Gd2WO6 (P212121) by a search for hops corrected in HSE06 (with a learned potential, which alone relaxed some or all structures) => HSE06 diffusion barrier for interstitial copper along the most favourable path 1.55 eV
Ca17PbGa18Se18S27 (P3m1) by vdW-DF-cx => E_form -1.28 eV per atom
BaGa2GeS6 (P1) by HSE06+D3 => theoretical band-gap energy 3.68 eV [experimental value: BaGa2GeS6 (trigonal, R3): band gap 3.26 eV]
AgSbTe (C2/m, #12) by r²SCAN+rVV10 => magnetic moment 0.00 μB per atom